{"compound": "VHf3O8", "space_group": "Pmmm, no. 47", "method": "DFT-PBEsol", "magnetization M [μB per atom]": 0.1}